double perovskite La2NiTiO6 by r2SCAN+U → C44 93.1 GPa, C55 88.1 GPa, C66 80.9 GPa, C15 0.2 GPa, C25 -3.7 GPa, C35 3.8 GPa
ZnSnVF6 [#163] by r2SCAN+U → C11 114 GPa, C12 71.9 GPa, C13 62.9 GPa, C33 73.3 GPa, C44 30.2 GPa, C15 8.0 GPa